Simulation summary

Mg_Hf-v_O in monoclinic hafnium dioxide (P2_1/c) (charge +1, spin 1/2, on the O site with 3 Hf at a mean 2.08 Å, about C1 symmetry, nucleus: Hf with 7 O at 2.04 to 2.26 Å, 4.62 Å from the atom with the most spin) was studied in PBEsol on HSE06 geometries (remark: this charge is never the stable one; the isotropic part lacks core polarization), where its isotropic ¹⁷⁷Hf hyperfine coupling a equals 1.95 MHz and its axial ¹⁷⁷Hf hyperfine coupling b (A∥ = a + 2b) equals 1.21 MHz.